formula & system & theory & remark & magnetic moment [μB per atom] \\
\hline
fcc Ni(111) surface & thickness t = 16.0 Å & GGA-PBEsol & doubtful & 0.62 \\